DFT results

| crystal | system | method | remark | result |
|---|---|---|---|---|
| CH2 adsorbed on β-Si3N4(0001) with 6.0 NH2 and 6.0 NH per nm² | coverage 0.67 per nm², reacted: CH3 (with H from the surface, on N) | r2SCAN+rVV10 | not checked against measurements; other products may be lower | adsorption energy with surface reaction, referenced to the gas-phase molecule (exothermic negative) -3.92 eV |
| amorphous InGaZnO4 (cooled at 3 K/ps) | O atom (bonded to 2 In, 1 Ga and 1 Zn; 3.26 Å from the defect) at an O vacancy holding one H (charge -1; as H on metal; the missing O was bonded to 1 Ga and 2 Zn; nearest metals Ga at 1.8 Å, Zn at 2.0 Å, Zn at 2.7 Å, Ga at 3.0 Å and Ga at 3.3 Å) | r²SCAN | such values missed their lab check; a learned potential made the glass; metals trap two of the electrons, and in HSE06 such forms are almost never as stable as charge +1; includes a lasting rearrangement of the glass | C_Q(¹⁷O) 2.42 MHz; asymmetry ηQ of the quadrupole coupling tensor 0.73 |
| fluorinated monoclinic HfO2(-111), with 18.3 F per nm² | surface Hf atom (bonded to 4 O and 4 F; 2.4 Å below the adsorbate-free surface's top heavy atom) beside reacted AlMe3 (split into CH3Al (on F) and C2H6 (with no bond to the surface)), coverage 0.76 per nm² | r2SCAN+rVV10 | the surface is metastable, as it has a lower form; other products may be lower | Hf-O bond length (min) 2.08 Å; d_max(Hf–O) 2.21 Å; Hf-F bond length (min) 2.18 Å; d_max(Hf–F) 2.37 Å |
| gas-phase ion-pair formation e⁻ + SiMe(vinyl) → Si(vinyl)⁺ + CH3⁻ + e⁻ | - | ωB97M-V//ωB97X-D3(BJ) | not checked against measurements | thermodynamic threshold (T = 0 K) 9.73 eV |
| reaction AuCl(CO)⁺(g) → Au(CO)(g) + Cl⁺(g) | - | ωB97M-V//ωB97X-D3(BJ) | not checked against measurements | 0 K dissociation energy 7.34 eV |
| trisilylamine adsorbed on amorphous Al2O3 with 7.2 F per nm² | coverage 0.90 per nm², intact | r2SCAN+rVV10 | one small patch, and a learned potential made the glass; the surface is metastable, as it has a lower form | minimum N-Al distance between adsorbate N and surface Al 2.05 Å; largest Δr(Si–N) upon adsorption 0.095 Å; largest Δr(Si–H) upon adsorption -0.016 Å |
| Si(CH3)(OH)2–OSiH3 + H3PO4·H3O⁺ (aqueous Si–O cleavage, low-k OSG cluster model) | microsolvated by 3 additional H2O, c(preassociated etchant) = 1 mol/L, associative path | LC-ωPBE-D3(BJ)/SMD//B3LYP-D4 | this method missed its lab check; the change with temperature is unreliable | log10 of the Eyring rate constant per bond (s⁻¹) at 80 °C and 1 M preassociated etchant 0.3; log10 of the Eyring rate constant per bond (s⁻¹) at 160 °C and 1 M preassociated etchant 0.6 |
| zinc blende GeSi | O incorporated on the Ge sublattice | DD-RSH-CAM | a less sure level; unreliable, as a larger cell changes the relaxation energy greatly | mean phonon energy Eph for capture of an electron by the 0 charge state 38 meV |
| Si-terminated NbSi2(10-12) surface with one Si atom at 4.1 Å depth replaced by Ru | - | rev-vdW-DF2 | this method missed its lab check on pure metals | Ru_Si defect formation energy with chemical potentials from solid Ru and solid Si 1.87 eV |
| In-Ga-Zn oxide (amorphous, 2:2:1 metal atomic ratio) | O atom (bonded to 3 In and 1 Ga; 3.06 Å from the defect) at interstitial H (charge -1; as a hydroxyl; nearest metals Ga at 2.4 Å, In at 2.4 Å, Zn at 2.5 Å, Zn at 2.7 Å and In at 3.1 Å) | r²SCAN | not checked against measurements; a learned potential made the glass; metals trap two of the electrons, and in HSE06 such forms are almost never as stable as charge +1; includes a lasting rearrangement of the glass; without the cell's charged background, about 0.2 eV higher per unit of positive charge; with the core hole its sign may differ | initial-state ΔBE(O 1s) vs. the O mean in the defect-free film 0.19 eV; initial-state O 1s core-level binding energy shift relative to the same atom in the defect-free structure 0.00 eV |
| initial intermediate in aqueous-phase Y–O bond breaking by HF2⁻ in the Y(OH)2(H2O)–OY(OH)2(H2O) cluster model of Y2O3 | 3 further explicit waters, etchant at 1 mol/L, a path on which the metal first binds the new group; at this point: with the bond whole and a new group other than water on the metal | ωB97M-V/SMD//B3LYP-D4 | - | Y-O Wiberg bond order (bond to the leaving group) 0.41; IAO atomic charge at the Y centre 1.47 e; charge of the departing O atom in the intrinsic atomic orbital basis -0.86 e; Y-F Wiberg bond order (new bond) 0.59 |
| OSG network (SiCOH) of composition Si27C18O45H54 with 1.5 silicon atoms per CH3 group | reaction Si-O + HBr → Si-Br + H-O of one molecule with one Si-O bond, minimum encountered when sampling such bonds | PBE0-D3(BJ) on r2SCAN+rVV10 geometries | barely checked against measurements; the glass is a bond-switching model; probably about 0.2 eV too low, to judge by coupled cluster on molecules | ETS (vs. free gas + empty glass) 0.70 eV |